Computed values

- NiCo3Al4 [Cmmm]: PBEsol+DMFT largest lasting moment of a d shell in the paramagnet 0.227 μB, largest instantaneous moment of a d shell 1.327 μB, mass enhancement of the quasiparticles 1.407
- CsLaCdTe3 [Cmcm, no. 63]: DFT-PBEsol theoretical widest gap near the Fermi level 1.674 eV, theoretical gap between filled and empty levels 1.674 eV
- Ge2Mg2S3Te [Cm]: DFT-HSE06 energy of formation -0.70 eV per atom
- Ti3AlC2 (titanium aluminum carbide 312) [P63/mmc, no. 194]: mBEEF density of states within about 0.4 eV of the Fermi level 0.298 states/eV per atom
- LaBiO4(001) surface [C2/c, no. 15], 8.3 Å film: DFT-HSE06 electron affinity 4.39 eV
- CsRbHCl [R3m], (11-20) surface, 4.5 Å film: DFT-PBEsol surface energy 0.17 J/m²
- Ag2Ti2HfS6 [P-31m, no. 162], neutral S-on-Ag antisite (S_Ag), 33-atom cell: DFT-r2SCAN mean outward shift of the defect site's first shell of neighbours 0.122 Å, largest shift of a host atom 0.567 Å
- Rb2N3I(100) surface [P4/mbm, no. 127], 6.2 Å film: PET-OMAD-S (machine-learned potential) surface energy 0.14 J/m²
- Rb2PdCl3I [Amm2, no. 38]: PET-OMat-S (machine-learned potential) energy of formation -1.44 eV per atom
- In2Ga2PAs3 [Amm2, no. 38], substitutional Ti impurity at the In site (Ti_In), 1 in 8: DFT-r2SCAN lattice constant a 4.074 Å, lattice constant b 8.207 Å, lattice constant c 11.80 Å, mean distance from the doped site to its 4 nearest neighbours 2.512 Å, change in volume per atom -0.774 %
- cementite-type Cr3C: MGGAC density of states within about 0.4 eV of the Fermi level 0.763 states/eV per atom
- K2ScTlBr6 [R3, no. 146], neutral Br vacancy defect (Vac_Br) (site 2 of 2), 30-atom cell: DFT-PBEsol net spin moment of the cell 1 μB, largest spin moment on one atom 0.305 μB
- Cs4O5At [I4, no. 79], substitutional F impurity at the O site (F_O) (site 2 of 2), 1 in 15: DFT (LDA) (remark: doubtful: it includes the strain energy of another functional's geometry) substitution energy -3.46 eV
- La3YPo4 [Pm-3m, no. 221]: DFT-r2SCAN energy of formation -1.38 eV per atom
- VNiPtSi3 [I212121, no. 24]: DFT-r2SCAN energy of formation -0.40 eV per atom
- Ra2LuMoO6(110) surface [Fm-3m, no. 225], 8.9 Å film: DFT-r2SCAN mean distance to the nearest neighbour 2.147 Å, distance between the film's outermost nuclei 8.444 Å, shortest distance between two atoms 1.776 Å
- Cd5HgSSe5 [R3], neutral Cd interstitial, 24-atom cell: DFT-r2SCAN theoretical widest gap near the Fermi level 0.904 eV, theoretical gap between filled and empty levels 0.904 eV
- GeSb2Te4 (GST124) [R3m, no. 160], substitutional Cu impurity at the Ge site (Cu_Ge), 1 in 4: DFT (LDA) (remark: doubtful: it includes the strain energy of another functional's geometry) substitution energy 0.58 eV
- InCrFBr2 [P4/mmm]: r2SCAN+rVV10 density of states within about 0.4 eV of the Fermi level 0.142 states/eV per atom, spin polarisation near the Fermi level 98.44 %, largest spin moment on one atom 3.268 μB
- Ni2SiO4 [Fd-3m], B substituting for Ni, 1 in 8: DFT-PBEsol substitution energy -0.83 eV
- CaLa4Zn5 [P4/mmm]: BLYP (remark: doubtful: it includes the strain energy of another functional's geometry) energy of formation -0.30 eV per atom
- RuRh2 [P-3m1, no. 164], neutral N interstitial (N_i), 27-atom cell, Ru-rich: MS2 (remark: doubtful: it includes the strain energy of another functional's geometry) defect formation energy 1.26 eV
- FeIr4Co3 [I4/mmm, no. 139], neutral Ir-on-Co antisite (Ir_Co) (next to 4 Fe and 8 Ir), 32-atom cell: SOGGA density of states within about 0.4 eV of the Fermi level 1.351 states/eV per atom, spin polarisation near the Fermi level -4.40 %, net spin moment of the cell 19.45 μB, largest spin moment on one atom 2.387 μB
- HfSnS3Se(110) surface [Imm2, no. 44], 15.6 Å film: DFT (LDA) theoretical smallest direct gap 0.601 eV
- Y2ScIn2 [P4/mbm, no. 127]: DFT (LDA) density of states within about 0.2 eV of the Fermi level 1.020 states/eV per atom
- MgBi2O4(010) surface [C2/m, no. 12], 8.4 Å film: PBEsol+D3(BJ) electron affinity 3.17 eV
- B2 NiMn: rMS-RPBEl density of states within about 0.4 eV of the Fermi level 0.554 states/eV per atom, spin polarisation near the Fermi level -39.66 %, largest spin moment on one atom 3.782 μB
- UNi4Pt [R3m, no. 160]: DFT-PBEsol density 13.73 g/cm³, mean distance to the nearest neighbour 2.534 Å, lattice constant a 4.794 Å, lattice constant c 12.17 Å, mean distance from Pt to its 6 nearest neighbours 2.456 Å, mean distance from Ni to its 6 nearest neighbours 2.510 Å
- Rb2NaRuF6 [Fm-3m], (110) surface, 9.0 Å film: DFT-HSE06 ionization potential 5.60 eV
- MgHf2In3(110) surface [P4/mmm, no. 123], 4.4 Å film: DFT (LDA) (remark: doubtful: it includes the strain energy of another functional's geometry) surface energy 1.30 J/m²
- Y6AsSe5(010) surface [C2/m, no. 12], 12.1 Å film: HSE12s (remark: doubtful: it includes the strain energy of another functional's geometry) surface energy 0.87 J/m²
- In3Ga2N5 [Imm2, no. 44], substitutional Sb impurity at the N site (Sb_N) (site 3 of 3), 1 in 15: DSH (remark: doubtful: the run may have ended in a false, metastable or unconverged electronic or spin state) theoretical gap between filled and empty levels 0.000 eV